r2SCAN gives the (110) facet of IrBe [Pm-3m] (remark: on (110), next to Be and Ir) an Ea(N2(g) dissociative adsorption, r2SCAN) of 0.83 eV and a N2 dissociated-state energy with the fragments next to each other (r2SCAN meta-GGA) of -0.78 eV.
r2SCAN gives Sr3Pt2Cu [Pnma] a compression modulus of 46 GPa.
r2SCAN predicts that a neutral N vacancy in Gd3InN [Pm-3m] (N-rich) has a formation energy of 4.16 eV.
r2SCAN predicts that IrGa4Al [I4/mcm] has a compression modulus of 111 GPa.